compound, space group, case, method, calculated band gap [eV]
indium aluminum oxide InAlO3, -, "(100) film, ca. 10 Å thick, in the ordered crystal's own setting, outermost O sites occupied by S", HSE06, 2.79
Hf2Ti3CN4, I4mm, "(110) surface, film 6.5 angstroms in thickness", HSEsol, 0.00
Cs4Ca2Cl4I3Br, Amm2, -, PBEsol, 4.32
La2SnPbO2, P4mm, -, HISS, 0.00
Pd6Zn2B, Fm-3m, "(111) surface, 4.6 Å film", HSE06, 0.00
ThBrCl, P2_1/m, "sheet, layer count 2", rVV10, 0.00
MgZn4S3Te2, R3m, "(11-20) surface, 6.0 Å film", r2SCAN, 2.72
ZrTiSiGeTe2, Pmm2, -, LDA, 0.00
Ga3Al2As4Sb, Cm, -, HSE12s, 1.60
Zr3Ir2PdAl3 intermetallic, -, "(10-10) film, thickness t ≈ 12 Å (ordered-cell indices)", LDA, 0.00
Ni7Cu3, C2/m, -, HSE06, 0.00
magnesium cadmium mercury telluride MgCdHg2Te4, R3m, "(11-20) surface, film 11.5 angstroms in thickness", HSE12, 1.83
calcium scandium selenide CaScSe2, P4/mmm, "(110) surface, film 8.4 angstroms in thickness", r2SCAN, 0.00
Al2SiTe, I-42d, "(110) surface, 6.3 Å film", PBEsol, 0.00
Ca3Mg2In2, -, "(001) film, about 10 Å thick (on the ordered crystal's own axes)", HSEsol, 0.00
YTaN2, R-3m, "(10-10) surface, 3.7 Å film", HSE06, 0.00